{"compound": "RaPdCl6", "space_group": "R-3m", "method": "HLE17", "remark": "doubtful", "electron effective mass [electron masses]": 0.67}
{"compound": "Ag₂Br₆Th", "space_group": "P3̄1m", "method": "BEEF-vdW", "electron effective mass [electron masses]": 0.49}
{"compound": "CdSb₂", "space_group": "Pna2₁", "method": "PBEsol", "electron effective mass [electron masses]": 0.11}
{"compound": "AuS₂Sc", "space_group": "R3̄m", "method": "AK13", "electron effective mass [electron masses]": 0.49}
{"compound": "CsInO₂", "space_group": "R3m", "method": "TM", "electron effective mass [electron masses]": 0.30}
{"compound": "AlCu₂InO₄", "space_group": "C2/m", "method": "r2SCAN", "electron effective mass [electron masses]": 0.53}
{"compound": "CdNaO₂Rb", "space_group": "C2/m", "method": "PBEsol", "electron effective mass [electron masses]": 0.27}
{"compound": "Al₅AsP₄", "space_group": "R3m", "method": "PBEsol", "electron effective mass [electron masses]": 0.32}
{"compound": "BrCsHI", "space_group": "Pm", "method": "PBEsol+D3(BJ)", "electron effective mass [electron masses]": 0.34}
{"compound": "CaKP", "space_group": "P4/nmm", "method": "rMGGAC", "electron effective mass [electron masses]": 0.61}
{"compound": "AlClHgS", "space_group": "P3m1", "method": "vdW-DF3-opt2", "electron effective mass [electron masses]": 0.34}
{"compound": "B₄InNP₄", "space_group": "R3m", "method": "HSE06", "electron effective mass [electron masses]": 0.37}
{"compound": "CsYIn2Br6", "space_group": "R3", "method": "LDA", "remark": "doubtful: it relaxed to a cell whose proportions differ from the given one's by over 8%", "electron effective mass [electron masses]": 1.00}
{"compound": "Cd₂Pb₂S₃Te", "space_group": "Pm", "method": "HSE06", "electron effective mass [electron masses]": 0.31}
{"compound": "As₃Be₄K", "space_group": "P4/mmm", "method": "r2SCAN", "electron effective mass [electron masses]": 0.40}
{"compound": "Hg₂In₃Li₃Te₈", "space_group": "P4̄", "method": "SCAN+rVV10", "electron effective mass [electron masses]": 0.12}
{"compound": "In2ZnHfN4", "space_group": "Pm", "method": "SCAN+rVV10", "electron effective mass [electron masses]": 0.19}
{"compound": "YCd2BiO6", "space_group": "R3", "method": "r2SCAN+rVV10", "electron effective mass [electron masses]": 0.29}
{"compound": "Pb₆SSe₅", "space_group": "C2/m", "method": "r2SCAN", "remark": "doubtful", "electron effective mass [electron masses]": 0.15}
{"compound": "Ac₄N₂O₂Se", "space_group": "C2/m", "method": "r2SCAN", "electron effective mass [electron masses]": 0.48}
{"compound": "Se₃Sn₂TeZn₂", "space_group": "Cm", "method": "HSEsol", "remark": "doubtful", "electron effective mass [electron masses]": 0.23}
{"compound": "Mo₃N₈W", "space_group": "P6̄m2", "method": "optB86b-vdW", "remark": "doubtful", "electron effective mass [electron masses]": 0.63}
{"compound": "In3AlAsSb3", "space_group": "Amm2", "method": "HSE06", "electron effective mass [electron masses]": 0.03}
{"compound": "Ca₆GeO₈", "space_group": "Fm3̄m", "method": "r2SCAN", "electron effective mass [electron masses]": 0.42}